With r²SCAN+rVV10//rev-vdW-DF2, we obtain for CHNH* → HCN* + H* on the Al-terminated RuAl(100) surface (remark: the same calculation in rev-vdW-DF2 missed its lab check; a much lower path may exist) an activation energy from the adsorbed reactant of 1.79 eV.
With r²SCAN+rVV10//rev-vdW-DF2, we obtain for the reaction BC* → B* + C* on Al/Sc-terminated Al3Sc(111) (remark: the same calculation in rev-vdW-DF2 missed its lab check) an activation energy from the adsorbed reactant of 1.18 eV.
With rev-vdW-DF2, we obtain for CCO* → C2* + O* on Cu(111) (remark: this method missed its lab check) an activation energy from the adsorbed reactant of 3.09 eV.
With rev-vdW-DF2, we obtain for the elementary step CHCHC* → CCHC* + H* on CH3C-covered Rh(111) with 4.0 preadsorbed CH3C per nm² (1.01 nm² cell) (remark: this method missed its lab check on clean surfaces' barriers) an activation energy from the adsorbed reactant of 0.68 eV, an E_a,rev (from separately adsorbed products) of 0.61 eV and a transition-state destabilization relative to the clean surface, both energies referenced to the gas (positive = less stable) of 0.15 eV.